First-principles data

We ran LDA+SOC on monoclinic Ti$_8$Ge$_4$AlSnPb$_2$ [C2/m] (remark: doubtful: it includes the strain energy of another functional's geometry) and found that its energy relative to the composition-weighted average of Ti$_4$Ge$_2$SnPb and Ti$_4$Ge$_2$AlPb in their P2/m forms is -1.081 meV/atom.